{"formula": "amorphous SiO2 surface bearing 4.1 OH groups per nm²", "case": "reaction C2F3O2* + H2O → CF3COOH + OH* at a full inhibitor layer of CF3COOH (bound by CF3COOH + OH* → C2O2F3* + H2O; 3.4 per nm²), 1.45 nm² supercell, gas pressure 10 Pa", "xc": "transition-state theory on ωB97M-V//r2SCAN+rVV10", "remark": "r2SCAN+rVV10 missed its lab check on layers' densities and losses; one patch of a glass that a learned potential made; the slab has a lower form; with estimated vibrations", "Arrhenius desorption energy E_des of the gaseous product, T = 250 °C [eV]": 0.70, "base-10 logarithm of the product desorption rate constant in s⁻¹ at 250 °C": 10.5}
{"formula": "clean W(110)", "case": "reaction [C4H9S]* + Ru(tmm)(CO)3 → [C4H9S]Ru(tmm)(CO)2* + CO (Ru(tmm)(CO)3 = tricarbonyl(trimethylenemethane)ruthenium) at a full inhibitor layer of butanethiol (bound by BuSH → C4H9S* + ½ H2; 6.1 per nm²), 1.48 nm² supercell, gas pressure 10 Pa", "xc": "transition-state theory on rev-vdW-DF2//r2SCAN+rVV10", "remark": "not checked against measurements; from a constrained structure, not a true saddle; with estimated vibrations", "common logarithm of the forward reaction rate coefficient (per second, from the adsorbed state) at 250 °C": -71.8}
{"formula": "hydroxylated hexagonal La2O3(0001), with 10.0 OH per nm²", "case": "reaction [C4H9S]* + Ru(EtCp)2 → EtCp* + [C4H9S]Ru(EtCp) (Ru(EtCp)2 = bis(ethylcyclopentadienyl)ruthenium) at a full inhibitor layer of butanethiol (bound by BuSH + OH* → C4H9S* + H2O; 5.8 per nm²), 1.20 nm² cell, gas at 10 Pa", "xc": "transition-state theory on rev-vdW-DF2//r2SCAN+rVV10", "remark": "not checked against measurements; crowded by its periodic images; from a constrained structure, not a true saddle; the final products' energy is unknown; the slab has a lower form; the surface has many forms, and lower ones may exist; with estimated vibrations", "log10 of the net rate per site in s⁻¹ at 150 °C, for this reaction in the absence of competing ones": -125.4, "log10 of the net rate per site in s⁻¹ at 250 °C, for this reaction in the absence of competing ones": -101.7, "log10 of the net rate per site in s⁻¹ at 350 °C, for this reaction in the absence of competing ones": -85.6}
{"formula": "Cl-terminated monoclinic HfO2(-111) (2.3 terminal and 6.9 bridging Cl nm⁻²)", "case": "reaction Cl* + HfCp(NMe2)3 → NMe2* + Hf(C5H5)Cl(NMe2)2 (HfCp(NMe2)3 = (cyclopentadienyl)tris(dimethylamido)hafnium), 1.31 nm² supercell, gas pressure 10 Pa", "xc": "transition-state theory on optB88-vdW//r2SCAN+rVV10", "remark": "r2SCAN+rVV10 missed its lab check on sticking probabilities; includes the strain of a crowded layer", "log10 of the net rate per site in s⁻¹ at 150 °C, for this reaction in the absence of competing ones": -16.2, "log10 of the net rate per site in s⁻¹ at 250 °C, for this reaction in the absence of competing ones": -13.9, "log10 of the net rate per site in s⁻¹ at 350 °C, for this reaction in the absence of competing ones": -12.3, "log10 of the net rate per site in s⁻¹ at 450 °C, for this reaction in the absence of competing ones": -11.2}